Simulation summary

At the r2SCAN on r2SCAN+rVV10 geometries level, a surface Ti atom (bonded to 5 O, and to C of the adsorbate; 0.7 Å below the adsorbate-free surface's top heavy atom) beside intact adsorbed pyrrole on clean anatase TiO₂(101) (adsorption density 0.86 nm⁻²) (remark: less sure, as electrons probably drifted into a level that the hole pulls down) shows a Bader charge on Ti in the core-hole state, including the charge of the hole of 2.04 e. According to r2SCAN on r2SCAN+rVV10 geometries, a surface Ti atom (bonded to 3 N, and to 2 O of the adsorbate; 0.8 Å above the adsorbate-free surface's top heavy atom) beside intact adsorbed O2 on (111) face of TiN with NH filling all positions of the missing next nitrogen layer (adsorption density 1.08 nm⁻²) (remark: an idealized termination; a bond of the surface opens) has an initial-state Bader charge of Ti (no core hole) of 2.10 e and a Bader charge on Ti in the core-hole state, including the charge of the hole of 1.81 e. According to DFT (r2SCAN), Ti migration by the interstitial mechanism in ZrB2 [P6/mmm] has a QB(Ti, TS) from Bader charge analysis of 0.73 e, a magnetic moment of Ti at the transition state of 0.41 μ_B, a relaxation volume at the saddle point of 22.7 Å³, a minimum Ti-B distance at the transition state of 1.91 Å and a minimum Ti-Zr distance at the transition state of 2.22 Å. According to r2SCAN on r2SCAN+rVV10 geometries, a Ti atom (in Cl2Ti; bonded to 2 Cl, and to 3 Ta of the surface) of the adsorbed product of the step TiCl3* → TiCl2* + Cl* (earlier: TiCl4 dissociates at its bond to Cl) on clean (110) surface of tantalum (adsorption density 0.81 nm⁻²) (remark: may be in another magnetic state; the product may have lower forms; may include a change of magnetic state) has a Bader charge on Ti in the core-hole state, including the charge of the hole of 0.66 e, an on-site spin magnetic moment μs of Ti (XPS final state, with core hole) of 2.55 μ_B and a change in adsorbate Bader electron population from the ground state to the core-hole state (overestimates electron transfer) of 1.22.